DFT (r2SCAN) run on hexagonal NaBC (space group P6₃/mmc) finished: bulk modulus = 143 GPa
r2SCAN+rVV10 run on orthorhombic SnSe (stannous selenide) (space group Pnma) finished: density = 5.86 g/cm³, energy above competing phases = 26 meV/atom, cohesive energy = 3.54 eV/atom [expt.: SnSe (orthorhombic, Pnma): density 6.179 g/cm³ (300 K)]